First-principles data

PET-OMAD-S (machine-learned potential) predicts that neutral zirconium on the gallium site in Zr5Ga2Sb [Fmmm, No. 69] (32-atom cell, from the pure elements) has an E_form of 2.24 eV.
GGA-PBEsol predicts that a silicon atom occupying a germanium lattice site in In2SnGeTe4 [P2/m, No. 10] (1 in 4) has a D(E) averaged from about 0.4 eV below to about 0.4 eV above EF of 0.416 states/eV per atom.
HSE predicts that a sulfur atom occupying an oxygen lattice site in 3R-CuInO2 (6.25% S) has a calculated widest DOS gap near the Fermi level EF of 1.698 eV and a calculated energy of the lowest unoccupied state relative to the highest occupied state of 1.698 eV.
r²SCAN predicts that a (10-10)-oriented MgIn2 surface [P-62m, No. 189] (4.8 Å film) has a ⟨dNN⟩ of 3.059 angstrom, a film thickness t from the outermost nuclear positions of 3.500 angstrom and a minimum distance between any two atoms of 3.027 angstrom.
HSE gives a film with its surfaces parallel to the (100) planes of Ti7Nb3 (about 13 Å thick (on the ordered crystal's own axes), with Ta for the outermost Ti) a calculated electronic band gap of 0.00 eV.
vdW-DF-cx predicts that a (100)-oriented Ti4Fe surface [I4/m, No. 87] (14.1 Å film) (remark: doubtful: it includes the strain energy of another functional's geometry) has a specific surface energy of 2.52 J m⁻².
HSEsol predicts that a (110)-oriented PtGe2 surface [Pnnm, No. 58] (16.9 Å film) has a calculated electronic band gap of 0.00 eV. Experiment gives bulk PtGe2 (Pnnm) a band gap of 0 eV (metallic, no gap).
r²SCAN gives a neutral vacant palladium site in BaPd2Ge [P63/mmc, No. 194] (32-atom cell) a D(E) averaged from about 0.4 eV below to about 0.4 eV above EF of 0.553 states/eV per atom.
GGA-PBEsol predicts that a rhenium atom occupying a tantalum lattice site in Ba3SrTa2O9 [P-3m1, No. 164] (1 in 4) has a net spin magnetic moment per cell of 2 μ_B and a highest spin magnetic moment among all atomic sites of 0.876 μ_B.
HSE gives a neutral vacant nickel site in PtNi2B [Cmcm, No. 63] (24-atom cell) a D(E) averaged from about 0.4 eV below to about 0.4 eV above EF of 0.357 states/eV per atom.
r²SCAN gives S substituting for N in ZnHfN2 [I-42d] (1 in 16) a lattice parameter along the a axis of 4.763 angstrom, a c lattice constant of 9.785 angstrom, a mean distance between the dopant and its 4 nearest neighbours of 2.391 angstrom and a relative variation of the volume per atom of 3.264 %.
GGA-PBEsol predicts that a (100)-oriented double perovskite Sr2FeMoO6 surface [I4/m, No. 87] (5.5 Å film) has a specific surface energy of 0.94 J m⁻².
DFT-LDA predicts that MoPd2 [Cmcm, No. 63] has a D(E) averaged from about 0.2 eV below to about 0.2 eV above EF of 0.574 states/eV per atom.
HSE predicts that a (10-10)-oriented MgAl2B6 surface [P6/mmm, No. 191] (18.2 Å film) has a D(E) averaged from about 0.2 eV below to about 0.2 eV above EF of 0.110 states/eV per atom.
PBEsol+SOC predicts that a neutral vacant rubidium site (5-fold site) in RbSO2H [C2/m, No. 12] (40-atom cell) has a net spin magnetic moment per cell of 0.978 μ_B, a highest spin magnetic moment among all atomic sites of 0.412 μ_B and a magnitude of the largest atomic orbital magnetic moment of 0.000 μ_B.
r²SCAN predicts that a neutral interstitial hydrogen atom in Y3In3TiS8 [R-3m, No. 166] (30-atom cell, from the pure elements) has an E_form of 1.27 eV.
HSE predicts that a neutral selenium interstitial in MgZn7S4Se4 [P1, No. 1] (32-atom cell) has a calculated widest DOS gap near the Fermi level EF of 2.390 eV and a calculated energy of the lowest unoccupied state relative to the highest occupied state of 2.390 eV.
HSE predicts that LuYO4 [Cm, No. 8] has a calculated electronic band gap of 5.83 eV.
HSE predicts that Rh2Al5 [P63/mmc, No. 194] has a D(E) averaged from about 0.4 eV below to about 0.4 eV above EF of 0.112 states/eV per atom.
DFT-LDA gives K2TiSnO6 [P4mm] a D(E) averaged from about 0.4 eV below to about 0.4 eV above EF of 0.942 states/eV per atom, a spin polarisation in the vicinity of the Fermi level of -0.37 % and a highest spin magnetic moment among all atomic sites of 0.013 μ_B.
r²SCAN gives a (101)-oriented Ruddlesden-Popper Sr3Fe2O6 surface [I4/mmm, No. 139] (7.5 Å film) (remark: not the ground state) a VBM depth below vacuum of 3.57 eV.
mTASK predicts that BaCdSbBr [C2/m, No. 12] has a calculated electronic band gap of 0.64 eV.
TM gives a film with its surfaces parallel to the (100) planes of LaPdAuGe2 (about 9 Å thick (on the ordered crystal's own axes)) a WF of 4.07 eV.
GGA-PBEsol gives Sn4Cd2Te5S [Cmmm, No. 65] a volume of 28.9 Å³ per atom.